Simulation summary

r²SCAN+rVV10 predicts that triclinic C16H12Cl3NO4 (space group #1) has a volume of 11 Å³ per atom.